Computed values

crystal & symmetry & system & measured & method & electron affinity (EA) [eV] \\
\hline
Rb2B12H12 & Fm-3 & (331) surface, ending in H (out of BH) over H (out of BH2), BH (out of B2H), H (out of BH), B (out of BH), B (out of B2H), B, RbH, BH (out of BH2), BH, B (out of BH) and BH2, from the bulk band edges & - & r2SCAN & 1.45 \\
BeB₁₂C₂(101̄4) slab & R3̄m & 3 B termination above 3 B and C, from the bulk band edges & - & r2SCAN & 5.28 \\
barium zinc oxysulfide (BaZnOS) & Cmcm & (001)-oriented surface, a half-occupied layer of BaZnS termination above O, from the bulk band edges & - & r2SCAN & 1.51 \\
Ag₂CrO₂(PO₄) & C2/m & (201)-oriented surface, Ag₂O termination above 3 O, from the bulk band edges & - & r2SCAN & 5.50 \\
SrZnNiF₆(101̄1) slab & P3̄1c & F (out of SrF₂) termination above Zn, F, F, F and Ni, from the bulk band edges & - & HSE06 & 2.05 \\
manganese(II) orthophosphate (Mn₃(PO₄)₂) & P2₁/c & (102̄)-oriented surface, O termination above MnO, from the bulk band edges & - & r2SCAN+U & 3.00 \\
2H-tungsten diselenide(0001) slab & P6₃/mmc & Se termination above W, from the bulk band edges & WSe2 (P63/mmc): electron affinity = 4 eV (n-type) & HSE06 & 3.68 \\
Y₃Cu₃Sb₄(100) slab & I4̄3d & a half-occupied layer of Y₂Cu₂ termination above 2 Sb, from the bulk band edges & - & r2SCAN & 3.58 \\
HfS2 & R-3m & (0001) surface, ending in S over Hf, S and S, from the bulk band edges & - & HSE06 & 5.07 \\
YDS (Y₂Si₂O₇) & P2₁/m & (001)-oriented surface, a half-occupied layer of Y termination above O and 2 O, from the bulk band edges & - & HSE06 & -0.31 \\
Pb₂Ti₃O₈(110) slab & C2/m & O termination above O and Pb, from the bulk band edges & - & r2SCAN+rVV10 & 3.23 \\
SrHfV₂O₈(112̄) slab & C2/m & O termination above O, from the bulk band edges & - & HSE06 & 4.08 \\